Simulation summary

When Cl2 adsorbed on hydroxylated m-HfO2(-111), 2.3 terminal + 2.3 bridging OH nm⁻² (adsorbed without dissociation, 0.76/nm²) is calculated with r2SCAN+rVV10, the total Bader charge summed over the adsorbate atoms, net of nuclear charge is -0.15 e and the vacuum-level change caused by the adsorbate is 0.18 eV.